Calculated properties

Calculations on an O atom (neighbours In at 2.02 Å (which has 4 O), In at 2.08 Å (5 O), In at 2.32 Å (6 O), In at 2.44 Å (6 O); 2.48 Å from the defect) at an O vacancy (charge +2; the missing O was bonded to 3 In; nearest metals In at 2.3 Å, In at 2.3 Å, In at 2.4 Å, Zn at 3.1 Å and In at 3.6 Å) in indium zinc oxide (amorphous, 2 In per 1 Zn) with r2SCAN with half a core hole (remark: such values missed their lab check; a learned potential made the glass) yield an O K-edge absorption onset shift relative to the same atom without the defect of -1.12 eV and a defect-induced shift of the same atom's O K-edge absorption centroid of -0.43 eV.
With LAK with a full core hole on r2SCAN geometries, we obtain for an O atom (neighbours Ga at 1.90 Å (which has 4 O), Zn at 2.03 Å (4 O), In at 2.08 Å (4 O), In at 2.41 Å (5 O); 2.58 Å from the defect) at an O vacancy (charge +2; the missing O was bonded to 4 In; nearest metals In at 2.0 Å, In at 2.3 Å, In at 2.3 Å, In at 2.4 Å and Ga at 3.8 Å) in amorphous In-Ga-Zn oxide (In:Ga:Zn = 2:3:1) (remark: such values missed their lab check; a learned potential made the glass; includes a lasting rearrangement of the glass) an O K-edge absorption onset shift relative to the same atom without the defect of 0.11 eV and a defect-induced shift of the same atom's O K-edge absorption centroid of -0.23 eV.